DFT results

We ran LC-ωPBE-D3(BJ)/SMD//B3LYP-D4 with no outer waters on the aqueous conversion of [Co(C6H15NO3)(H2O)2]²⁺ (distorted octahedral, quartet, ligand bound by 3 alcohol OH and 1 amine N, protonated at coordinated alcohol O ×3) to [Co(C6H15NO3)(H2O)3]²⁺ (octahedral, quartet, ligand bound by 2 alcohol OH and 1 amine N, protonated at alcohol O and coordinated alcohol O ×2) (balanced by liquid water; ligand, in any protonation state: triethanolamine) (remark: not checked against measurements) and found that its change in standard Gibbs free energy at 25 °C is 16.5 kJ/mol.
We ran PBEsol ΔSCF on r2SCAN+rVV10 geometries on an O atom (in a molecule with no bond to the surface; bonded to H and S; donating an H bond to O) of intact adsorbed MeSO3H on α-cristobalite SiO2(101) with OSiMe3 and OH coverages of 2.4 and 2.4 nm⁻² (coverage 0.61 × 10¹⁴ cm⁻²) (remark: not checked against measurements; one of several forms of this termination) and found that its core-level O 1s binding-energy shift (relative to O bonded to H and S in gaseous MeSO3H) is -1.85 eV.